Computed values

Q: What does r2SCAN+rVV10 give for AgGa4P3Se2 (C2/c)?
A: The formation energy from the elements is -0.48 eV atom⁻¹.

Task: estimate the r2SCAN result for Li4CaSeI4 (P3m1).
Answer: density ρ 3.47 g/cc, energy relative to competing phases 50 meV atom⁻¹ and cohesive energy 3.12 eV atom⁻¹

Q: What does r2SCAN give for Fe4Ge3 (P-3m1) (remark: the magnetic order is undecided)?
A: The largest atomic magnetic moment is 2.46 μ_B, the μ_0M is 0.01 T, the magnitude of the spin polarisation P at the Fermi energy is 4 % and the energy by which FM order is favored over the best competing order is -17 meV per magnetic atom.

Task: estimate the r2SCAN+rVV10 result for Cs7Sn7SbSe12 (3-1-21) (R3) (remark: perhaps lowered by a distortion).
Answer: surface energy 0.19 J/m2

Task: estimate the r2SCAN+U result for MnScF7 (Imma).
Answer: atomic volume 14.3 Å3/atom

Q: What does r2SCAN give for Y3B2 (Pmma)?
A: The largest atomic magnetic moment is 0.34 μ_B, the μ_0M is 0.00 T, the magnitude of the spin polarisation P at the Fermi energy is 0.00 % and the energy by which FM order is favored over the best competing order is -11 meV per magnetic atom.

Task: estimate the rev-vdW-DF2 result for Cs2BaTiSe5 (Pnma).
Answer: density ρ 4.11 g/cc and energy relative to competing phases 99 meV atom⁻¹

Q: What does diffusion Monte Carlo on cohesion (with LDA's fixed nodes, against r2SCAN+rVV10) give for BaSiF6 (R-3m)?
A: The DMC correction to E_coh is -0.03 eV atom⁻¹.

Q: What does HSE06 give for Mg6SiO8 (Fm-3m)?
A: The theoretical VBM–CBM gap is 6.84 eV.

Task: estimate the r2SCAN result for NaNi4O8 (C2/m).
Answer: shear modulus of elasticity 67 GPa and Young's modulus (Y) 174 GPa

Q: What does r2SCAN+rVV10 give for HgSc2SiO6 (C2/c)?
A: The density ρ is 5.70 g/cc and the cohesive energy is 6.01 eV atom⁻¹.

Task: estimate the r2SCAN result for KCrVOS2 (Imma).
Answer: E(lowest non-altermagnetic order) − E(lowest altermagnetic order) -0.9 meV per magnetic atom

Q: What does r2SCAN+U give for CuCd3(O2)4 (P-1)?
A: The magnetization M is 0.00 μ_B/atom.

Task: estimate the r2SCAN+U result for NiIr2O5 (Cmcm) (remark: the magnetic order is undecided).
Answer: largest atomic magnetic moment 1.68 μ_B, μ_0M 0.00 T and energy by which FM order is favored over the best competing order -1 meV per magnetic atom

Q: What does r2SCAN give for Y2Mn3Al (R-3m)?
A: The bulk elastic modulus is 64 GPa.

Q: What does r2SCAN+rVV10 give for MnSnS2 (Pmn2_1)?
A: The atomic volume is 23.0 Å3/atom.

Task: estimate the r2SCAN+U result for Lu2CuFeO5 (R3m).
Answer: atomic volume 13.2 Å3/atom

Q: What does r2SCAN give for Fe2Rh (Cmmm)?
A: The density ρ is 9.24 g/cc, the energy relative to competing phases is -3 meV atom⁻¹, the cohesive energy is 5.12 eV atom⁻¹ and the N(E_F) is 0.22 per eV per atom.

Task: estimate the r2SCAN result for TaFeAl2 (P4/nmm).
Answer: formation energy from the elements -0.16 eV atom⁻¹

Task: estimate the r2SCAN result for Na4CdFe2SnO8 (C2/m).
Answer: shear modulus of elasticity 63 GPa and Young's modulus (Y) 159 GPa

Task: estimate the DD-r2SCANH with spin-orbit coupling result for GaTe3Cl4 (P1).
Answer: DD-r²SCANH direct–fundamental gap difference E_g,dir − E_g 0.00 eV

Q: What does r2SCAN+rVV10 give for CdMn3S4 (P3m1)?
A: The theoretical VBM–CBM gap is 2.28 eV.

Q: What does r2SCAN+rVV10 give for Hf6AlP2 (Ibam)?
A: The atomic volume is 18.3 Å3/atom.

Task: estimate the r2SCAN result for Au2ScRuO6 (P2/m).
Answer: largest atomic magnetic moment 1.36 μ_B, μ_0M 0.00 T, magnitude of the spin polarisation P at the Fermi energy 0.00 % and energy by which FM order is favored over the best competing order -7 meV per magnetic atom

Q: What does r2SCAN+rVV10 give for MnFeSe2I (I-42d)?
A: The density ρ is 4.83 g/cc, the energy relative to competing phases is 89 meV atom⁻¹ and the cohesive energy is 3.58 eV atom⁻¹.

Task: estimate the r2SCAN result for CeSiC2 (310) (I-42d).
Answer: surface energy 1.36 J/m2

Task: estimate the r2SCAN+rVV10 result for FrCsPtSb2 (350) (Cmcm).
Answer: surface energy 0.29 J/m2

Q: What does r2SCAN+U give for SrFe2SiO5 (P6_3)?
A: The magnetization M is 0.00 μ_B/atom.

Task: estimate the HSE06 result for K3DyF6 (R3m) (remark: 4f levels left out).
Answer: theoretical smallest direct band-gap energy E_g,dir 5.91 eV and theoretical electronic band gap E_g with SOC included 5.91 eV

Q: What does r2SCAN give for Cs3Fe2GaO6 (P2_1)?
A: The formation energy from the elements is -1.85 eV atom⁻¹.

Task: estimate the HSEsol result for CsRb5Te3 (Pnma).
Answer: theoretical VBM–CBM gap 2.39 eV

Q: What does r2SCAN give for Cs2SiAs2 (Ibam)?
A: The bulk elastic modulus is 18 GPa.